Simulation summary

Calculations on Mn on Ga's site next to a vacancy of N in wurtzite GaN (P63mc) (net spin 4 μB at charge +1 and 5 μB at charge 0, in a metastable form at charge +1) with DFT-r2SCAN (remark: this method missed its lab check) yield a charge-state transition level (0/+1) referenced to the VBM of 0.61 eV and a charge-state transition level (0/+1) under the CBM of 1.75 eV. Calculations on an Al-site vacancy (VAl) in θ-aluminum(III) oxide (4-fold O-coordinated Al site, mean distance 1.77 Å, total magnetic moment 3 μB for q = +2 and 2 μB for q = +1) with DFT-HSE06 (remark: the same atoms are lower as another defect; the spin is unsure) yield a charge-state transition level (+1/+2) referenced to the VBM of 0.10 eV and a charge-state transition level (+1/+2) under the CBM of 6.48 eV. With DD-RSH-CAM, we obtain for Ir on Y's site in rhombohedral YOF (R-3m) (remark: spin-orbit coupling matters here, and is left out; less sure for a partly filled d or f shell; the carriers may be the host's own; a charge may not be stable; the host's gap may be too wide) a charge-state transition level (+3/+4) referenced to the VBM of 0.76 eV, a charge-state transition level (+3/+4) under the CBM of 7.77 eV, a charge-state transition level (+2/+3) referenced to the VBM of 1.81 eV and a charge-state transition level (+2/+3) under the CBM of 6.71 eV. Calculations on the Sb-Si pair (Sb_Si–Si_i) in elemental silicon-I (M_tot = 0 μ_B at q = +3, M_tot = 1 μ_B at q = +2, metastable state at q = +2) with DD-r²SCAN (remark: the pair isn't bound at some charges) yield a charge-state transition level (+2/+3) referenced to the VBM of 0.21 eV and a charge-state transition level (+2/+3) under the CBM of 0.94 eV. Calculations on Mg on Al's site next to interstitial H in wurtzite AlN (P63mc) (net spin 1 μB at charge -1 and 0 μB at charge -2) with DFT-r2SCAN (remark: one charge is never the lowest (negative U); the pair isn't bound at some charges; this method missed its lab check) yield a charge-state transition level (-2/-1) referenced to the VBM of 2.37 eV and a charge-state transition level (-2/-1) under the CBM of 2.53 eV. Calculations on Se on Sb's site in zinc-blende GaSb (F-43m) with r²SCAN+rVV10 with HSE06 band edges (remark: an unsure finite-size correction; not converged with the cell's size; spin-orbit coupling matters here, and is left out; this method missed its lab check) yield a charge-state transition level (0/+1) referenced to the VBM of 0.86 eV and a charge-state transition level (0/+1) under the CBM of 0.02 eV. Experimentally, GaSb (phase not stated) has a defect level below the conduction band of 0.07 eV (for Se, 77 K, donor, electrical measurements). With DFT-HSE06, we obtain for interstitial N (N_i) in hafnium zirconate (#7) (net magnetization 0 μB (q = +1), 1 μB (q = 0)) a charge-state transition level (0/+1) referenced to the VBM of 2.26 eV and a charge-state transition level (0/+1) under the CBM of 3.36 eV. With DD-RSH-CAM, we obtain for interstitial Ru in zinc-blende CdTe (F-43m) (remark: a lower state may be missing; spin-orbit coupling matters here, and is left out; less sure for a partly filled d or f shell; this method missed its lab check) a charge-state transition level (+1/+2) referenced to the VBM of 0.43 eV, a charge-state transition level (+1/+2) under the CBM of 1.54 eV, a charge-state transition level (0/+1) referenced to the VBM of 1.71 eV and a charge-state transition level (0/+1) under the CBM of 0.25 eV.